r²SCAN predicts that Mo₃Co₄Ni₅ (P4/mmm) (under uniaxial strain of -1.5% in the [110] direction) has a N(E) within ~0.4 eV of EF of 1.251 states/eV per atom, a strain energy of 2.409 meV atom⁻¹ and an axial stress under uniaxial loading (tensile positive) of -4.713 GPa.
HSE12 gives Ag₈In₃Sn (R3m) (under uniaxial strain of +1% in the [0001] direction) a N(E) within ~0.4 eV of EF of 0.289 states/eV per atom, a strain energy of 0.388 meV atom⁻¹ and an axial stress under uniaxial loading (tensile positive) of 0.734 GPa.
r²SCAN+D3(BJ) predicts that YbOCl (R-3m) (-2% uniaxial strain along [11-20]) has an electron band mass of 1.20 m0.
HSE06+D3 gives TeAsCl (P3m1) an average volume per atom of 27 Å^3/atom.
r²SCAN gives ZnGa₂S₄ (Fd-3m) a direction-averaged hole mass mh (harmonic mean) of 0.693 m0.
HSE06 predicts that Cu₄CdHgSn₂Te₈ (Amm2) (at 2 GPa) has a computed direct gap Eg,dir of 0.484 eV.
HSE06 gives NiTeBr (R3m) (using the RhTeBr cell parameters) a N(E) within ~0.2 eV of EF of 0.363 states/eV per atom, a spin polarisation in the vicinity of the Fermi level of 99.70 % and a largest on-site spin moment of 1.282 μ_B.
PBEsol predicts that Ir₂Ga₅ (C2/c) has an incompressibility of 128 GPa.
HSE06+D3(BJ) predicts that In₂AlGaSe₆ (R3m) (under uniaxial strain of +1.5% in the [11-20] direction) has a computed direct gap Eg,dir of 1.378 eV.
PET-OMat-S (machine-learned potential) gives LaNiRuGe₂ (P4/nmm) a formation energy per atom of -0.7 eV atom⁻¹.
LAK predicts that Ni₂Au₄Cu₃Sn₃ (P3m1) (remark: doubtful: it includes the strain energy of another functional's geometry) has a formation energy per atom of 0.2 eV atom⁻¹.
PBEsol+U predicts that Sr₂CuCrO₃S (Pmmn) (magnetic moments in a 90° spiral) has a largest on-site spin moment of 2.325 μ_B and a ΔE relative to the FM-initialised state of 5.970 meV per Cr atom.
PBEsol predicts that Sr₂Au₃AlGa₄ (P-4m2) has a N(E) within ~0.2 eV of EF of 0.432 states/eV per atom.
HSEsol gives Nb₃Mn₅Co₃Ga (P3m1) a computed E_gap of 0.0 eV.
r²SCAN predicts that TaMoRu₂Ni₂Si₆ (Cm) (under uniaxial strain of +1% in the [001] direction) has a lattice constant a of 13.58 angstrom, a unit-cell parameter b of 3.893 angstrom, a length of lattice vector c of 6.857 angstrom, a crystal density of 7.109 g/cm³, a mean nearest-neighbor separation of 2.413 angstrom and a minimum first-shell distance around Ru of 2.427 angstrom.
HSE06 predicts that Sb₂S₃ (Fddd) has a threshold energy for strong absorption (10 per micrometer) of 1.218 eV, a reflectance at 589 nm of 35.97 %, an index of refraction at 589 nm of 3.558, an optical constant k at λ = 589 nm of 1.206, an index of refraction at 193 nm of 1.010 and an optical constant k at λ = 193 nm of 2.011. In the lab, Sb2S3 (Pnma) shows a refractive index of 3.308 (at 1550 nm, crystalline state, ellipsometry).